Computed values

optB88-vdW//rev-vdW-DF2 run on surface reaction CCHCHCHC_ads → CCHCHCC_ads + H_ads on RuAl(110), Al/Ru termination (remark: the same calculation in rev-vdW-DF2 missed its lab check) finished: activation barrier from the adsorbed reactant = 1.42 eV